First-principles data

initially bare β-Si3N4(10-10), after adsorbing 1.5 HF per nm², 1.32 nm² cell; r2SCAN+rVV10 (remark: a rebuilt layer, which a real surface needn't reach; from a provisional projection); mean ICOHP for F-Si pairs where the added F binds to 1 Si -8.86 eV; mean BO(F–Si) by ICOBI, added F bonded to 1 Si 0.67
Si(100)-(2×1), with one H on each dimer atom, after adsorbing 1.7 HF per nm², 1.18 nm² cell; r2SCAN+rVV10 (remark: a rebuilt layer, which a real surface needn't reach; from a provisional projection); mean ICOHP for F-Si pairs where the added F binds to 1 Si -8.24 eV; mean BO(F–Si) by ICOBI, added F bonded to 1 Si 0.66
rearranged configuration of F-bearing a-SiO2 after F-for-O substitution (4.1 O nm⁻², 2 F per O), 1.45 nm² cell; r2SCAN+rVV10 (remark: a rebuilt layer, which a real surface needn't reach; from a provisional projection; one patch of a glass that a learned potential made); mean ICOHP for F-Si pairs where the added F binds to 1 Si -9.15 eV; mean BO(F–Si) by ICOBI, added F bonded to 1 Si 0.68
initially bare Si0.5Ge0.5(100), with buckled dimers (p(2×2)), after adsorbing 6.5 HF per nm², 1.23 nm² cell; r2SCAN+rVV10 (remark: a rebuilt layer, which a real surface needn't reach; from a provisional projection; one random arrangement of the alloy); mean ICOHP for F-Si pairs where the added F binds to 1 Si -8.60 eV; mean BO(F–Si) by ICOBI, added F bonded to 1 Si 0.68